Task: estimate the r²SCAN result for an N vacancy with added 2 H near the interface of Si2N2O on Si(001) (0.2 Å into the Si from interface 1) (remark: one site in one model; the defect moves or rebonds away from this site; the passivant doesn't stay bonded at the defect; not checked against measurements).
Answer: binding energy (positive if bound) relative to 2 separate atoms of interstitial H 4.5 Å into the amorphous Si2N2O (Fermi level at the VBM of Si) -1.48 eV